Formula, Case, Theory, Remark, "Energy change from the stoichiometric interface (relative to O2 and F2 at 0 K, uncorrected) [eV per O replaced]"
"Ru/o-HfO₂/Ru stack in short circuit ((111)-oriented Pca2_1 film, (0001)-oriented metal)", "6 cation planes thick, hcp Ru strained to fit the film, abrupt single-domain model, polarization counted from cubic fluorite, with 1/2 O removed and 1/2 F added for each outermost cation at its top interface, polarized toward the top interface", PBEsol on r2SCAN+rVV10 geometries, not checked against measurements; includes any change in the interface's reconstruction, -0.04